{"compound": "ordered Ti₀.₅Zr₀.₅", "space_group": "No. 11", "system": "in the unit cell of TiTa", "method": "DFT-LDA", "remark": "doubtful: a control may not isolate what it is meant to, or may not be quite as described", "density of states N(E) averaged over approximately EF ± 0.2 eV [states/eV per atom]": 1.232}
{"compound": "TaAu", "space_group": "P4/nmm", "method": "vdW-DF3-opt1", "density of states N(E) averaged over approximately EF ± 0.2 eV [states/eV per atom]": 0.767}
{"compound": "BiCa", "space_group": "No. 194", "method": "vdW-DF3-opt2", "density of states N(E) averaged over approximately EF ± 0.2 eV [states/eV per atom]": 0.354, "avg. Fermi velocity vF [10⁵ m/s]": 7.503}
{"compound": "LaNiO2", "space_group": "P4/mmm", "system": "-2% biaxial strain in the (100) plane", "method": "GGA-PBEsol", "density of states N(E) averaged over approximately EF ± 0.2 eV [states/eV per atom]": 0.316, "avg. Fermi velocity vF [10⁵ m/s]": 4.843, "largest on-site spin moment [Bohr magnetons]": 0.000, "strain energy Es [meV atom⁻¹]": 9.861, "direction-averaged in-plane stress σip (positive for tension) [GPa]": -6.643}
{"compound": "ordered YAgZn₀.₅Hg₀.₅Ga₂", "space_group": "No. 21", "method": "r²SCAN", "density of states N(E) averaged over approximately EF ± 0.2 eV [states/eV per atom]": 0.317}
{"compound": "Mo2Co", "space_group": "I4/mcm", "method": "r²SCAN", "density of states N(E) averaged over approximately EF ± 0.2 eV [states/eV per atom]": 0.983}
{"compound": "AlMo", "space_group": "No. 65", "method": "rSCAN", "density of states N(E) averaged over approximately EF ± 0.2 eV [states/eV per atom]": 0.540, "avg. Fermi velocity vF [10⁵ m/s]": 6.913}
{"compound": "FeGe₃Mn₄", "space_group": "No. 123", "method": "rev-vdW-DF2", "density of states N(E) averaged over approximately EF ± 0.2 eV [states/eV per atom]": 0.939, "spin polarisation in the vicinity of the Fermi level [%]": -21.65, "largest on-site spin moment [Bohr magnetons]": 1.828}
{"compound": "NbRuCu4", "space_group": "F-43m", "method": "M06-SX", "density of states N(E) averaged over approximately EF ± 0.2 eV [states/eV per atom]": 0.377}
{"compound": "Nb₃Ta₂Ti", "space_group": "No. 123", "method": "HISS", "density of states N(E) averaged over approximately EF ± 0.2 eV [states/eV per atom]": 1.374}
{"compound": "GeMo₆Si₂", "space_group": "No. 189", "method": "HSE", "density of states N(E) averaged over approximately EF ± 0.2 eV [states/eV per atom]": 0.390}
{"compound": "LaRu₂Sb₂", "space_group": "No. 139", "method": "WC+SOC", "density of states N(E) averaged over approximately EF ± 0.2 eV [states/eV per atom]": 0.515}
{"compound": "Al₄NSb₃", "space_group": "No. 121", "system": "+4.5% strain along [110], no Poisson relaxation", "method": "GGA-PBEsol", "density of states N(E) averaged over approximately EF ± 0.2 eV [states/eV per atom]": 0.114, "strain energy Es [meV atom⁻¹]": 17.11, "applied uniaxial stress (σ > 0 for tension) [GPa]": 5.134}
{"compound": "CaF2-type Al₂Pt", "method": "vdW-DF-cx", "density of states N(E) averaged over approximately EF ± 0.2 eV [states/eV per atom]": 0.396, "avg. Fermi velocity vF [10⁵ m/s]": 9.910}
{"compound": "IrNiW₂", "space_group": "No. 25", "system": "+3% [100] uniaxial strain", "method": "DFT-LDA", "density of states N(E) averaged over approximately EF ± 0.2 eV [states/eV per atom]": 0.650, "avg. Fermi velocity vF [10⁵ m/s]": 4.210}
{"compound": "Re2S3Te", "space_group": "Pm", "method": "optPBE-vdW", "density of states N(E) averaged over approximately EF ± 0.2 eV [states/eV per atom]": 0.325}
{"compound": "AgCuZr₂", "space_group": "No. 99", "system": "in the unit cell of Ti₂AgCu", "method": "GGA-PBEsol", "density of states N(E) averaged over approximately EF ± 0.2 eV [states/eV per atom]": 0.519, "avg. Fermi velocity vF [10⁵ m/s]": 5.269, "orientationally averaged unscreened plasma frequency [eV]": 5.467, "in-plane Drude plasma frequency [eV]": 5.538, "Drude plasma energy ħω_p along the c axis [eV]": 5.323, "direction-averaged ρλ [10⁻¹⁶ Ω m²]": 9.867}
{"compound": "cubic Al₃Ti", "method": "mBEEF", "density of states N(E) averaged over approximately EF ± 0.2 eV [states/eV per atom]": 0.543, "avg. Fermi velocity vF [10⁵ m/s]": 5.401}
{"compound": "delta-Al₃Ni₂", "method": "GGA-PBEsol", "density of states N(E) averaged over approximately EF ± 0.2 eV [states/eV per atom]": 0.260}
{"compound": "Ti2S3", "space_group": "C2/m", "method": "r²SCAN", "density of states N(E) averaged over approximately EF ± 0.2 eV [states/eV per atom]": 0.613, "GH [GPa]": 61.14, "Hill Young's modulus EH [GPa]": 149.1, "Poisson's ratio (Voigt–Reuss–Hill average)": 0.220, "polycrystalline longitudinal elastic wave velocity vl [km/s]": 6.825, "S-wave velocity of the polycrystalline material [km/s]": 4.092}
{"compound": "Al₂Ru₃W", "space_group": "No. 123", "system": "under biaxial strain of -2% in the (100) plane", "method": "r2SCAN+SOC", "density of states N(E) averaged over approximately EF ± 0.2 eV [states/eV per atom]": 0.437, "direction-averaged in-plane stress σip (positive for tension) [GPa]": -7.760}
{"compound": "HfZnZr", "space_group": "No. 107", "system": "in the unit cell of ZrTiZn", "method": "GGA-PBEsol", "density of states N(E) averaged over approximately EF ± 0.2 eV [states/eV per atom]": 0.943, "avg. Fermi velocity vF [10⁵ m/s]": 3.608}
{"compound": "ZrNi6Al", "space_group": "P4/mmm", "system": "+3% biaxial strain in the (110) plane, other dimensions held", "method": "vdW-DF-cx", "density of states N(E) averaged over approximately EF ± 0.2 eV [states/eV per atom]": 0.816}
{"compound": "Pd₄V₃", "space_group": "No. 191", "method": "OFR2", "density of states N(E) averaged over approximately EF ± 0.2 eV [states/eV per atom]": 0.850}
{"compound": "AuHf", "space_group": "No. 129", "method": "HISS", "density of states N(E) averaged over approximately EF ± 0.2 eV [states/eV per atom]": 0.364, "avg. Fermi velocity vF [10⁵ m/s]": 6.591}
{"compound": "ordered Cs₀.₅K₂.₅Bi", "space_group": "No. 156", "method": "optB88-vdW", "remark": "doubtful", "density of states N(E) averaged over approximately EF ± 0.2 eV [states/eV per atom]": 0.619}
{"compound": "TaMo4", "space_group": "I4/mmm", "method": "r2SCAN+SOC", "density of states N(E) averaged over approximately EF ± 0.2 eV [states/eV per atom]": 0.397}
{"compound": "BaAg4As2", "space_group": "R-3m", "method": "r2SCAN+rVV10", "density of states N(E) averaged over approximately EF ± 0.2 eV [states/eV per atom]": 0.090}
{"compound": "AlPd₅", "space_group": "No. 12", "method": "HSE", "density of states N(E) averaged over approximately EF ± 0.2 eV [states/eV per atom]": 0.403}
{"compound": "Pt₂SiTi₃", "space_group": "No. 123", "method": "r2SCAN+SOC", "density of states N(E) averaged over approximately EF ± 0.2 eV [states/eV per atom]": 0.870}
{"compound": "OSbTe", "space_group": "No. 139", "method": "GGA-PBEsol", "density of states N(E) averaged over approximately EF ± 0.2 eV [states/eV per atom]": 0.196}
{"compound": "Rh2Sn3Pb", "space_group": "Fmm2", "system": "at 3 GPa", "method": "DFT-LDA", "density of states N(E) averaged over approximately EF ± 0.2 eV [states/eV per atom]": 0.422}